Simulation summary

Calculations on Hg₂SeTe (R3m) with DFT-PBE yield an a of 4.577 Å, a lattice parameter c of 22.38 Å, a crystal density of 7.458 g/cc and an average nearest-neighbor distance ⟨dNN⟩ of 2.756 Å.
Calculations on MnSe (I-4m2) (-3.6% biaxial strain in the (110) plane) with DFT-PBE yield an a of 4.171 Å, a lattice parameter c of 5.508 Å, a crystal density of 4.658 g/cc, an average nearest-neighbor distance ⟨dNN⟩ of 2.499 Å, a distance from selenium to the closest atom in its first coordination shell of 2.499 Å and a longest Se bond length in the first coordination shell of 2.499 Å. As measured, unstrained MnSe (Fm-3m) has a density of 5.45 g/cm³.
Calculations on Co₇Ge₄ (P6̄m2) (ε_biax = +1% in the (0001) plane) with DFT (LDA) yield an a of 3.920 Å, a lattice parameter c of 9.627 Å, a crystal density of 9.111 g/cc, an average nearest-neighbor distance ⟨dNN⟩ of 2.309 Å, a distance from cobalt to the closest atom in its first coordination shell of 2.263 Å and a longest Co bond length in the first coordination shell of 2.592 Å.
Calculations on Nb₆MnTl₂O₁₈ (P3̄m1) with PBE+U yield an a of 7.683 Å and a lattice parameter c of 8.178 Å.
With DFT-PBE, we obtain for Ga₄Ni₅Ge (Cmcm) an a of 3.950 Å, a unit-cell parameter b of 12.09 Å and a lattice parameter c of 11.07 Å.
With DFT-PBE, we obtain for Hf3Mn2Ga3 (P63/mcm) an a of 7.741 Å and a lattice parameter c of 5.220 Å.
With DFT-PBEsol, we obtain for PdCo (P6̄m2) an a of 2.653 Å, a lattice parameter c of 4.186 Å, a crystal density of 10.76 g/cc, an average nearest-neighbor distance ⟨dNN⟩ of 2.594 Å, a distance from palladium to the closest atom in its first coordination shell of 2.594 Å and a longest Pd bond length in the first coordination shell of 2.653 Å.
Calculations on BiNbO4 (Cmmm) with DFT (r2SCAN) yield an a of 7.180 Å, a unit-cell parameter b of 7.290 Å, a lattice parameter c of 3.242 Å, a crystal density of 7.161 g/cc and an average nearest-neighbor distance ⟨dNN⟩ of 2.040 Å. As measured, BiNbO4 (phase not stated) has a density of 7.297 g/cm³ (from XRD lattice parameters).
With DFT-PBE, we obtain for NiPdRu₆Si₄ (Pm) (ε_biax = -0.75% in the (001) plane) an a of 5.251 Å, a unit-cell parameter b of 3.980 Å, a lattice parameter c of 7.507 Å, a crystal density of 9.354 g/cc, an average nearest-neighbor distance ⟨dNN⟩ of 2.436 Å and a distance from nickel to the closest atom in its first coordination shell of 2.467 Å.
With DFT-PBEsol, we obtain for YAgOSe (R3m) (at 8 GPa) an a of 3.765 Å, a lattice parameter c of 16.21 Å, a crystal density of 7.302 g/cc, an average nearest-neighbor distance ⟨dNN⟩ of 2.403 Å, a distance from yttrium to the closest atom in its first coordination shell of 2.250 Å and a longest Y bond length in the first coordination shell of 2.250 Å.
Calculations on InCa (Pm3̄m) with DFT (r2SCAN) yield an a of 3.847 Å, a crystal density of 4.517 g/cc, an average nearest-neighbor distance ⟨dNN⟩ of 3.332 Å, a distance from indium to the closest atom in its first coordination shell of 3.332 Å and a longest In bond length in the first coordination shell of 3.332 Å. Measurements on it find a = 3.856 Å (CsCl type).
With DFT-PBE, we obtain for MoTi₃Si₄ (Pm) an a of 4.975 Å, a unit-cell parameter b of 3.667 Å, a lattice parameter c of 6.437 Å, a crystal density of 4.976 g/cc, an average nearest-neighbor distance ⟨dNN⟩ of 2.474 Å and a lattice angle β of the conventional cell of 90.61 degrees.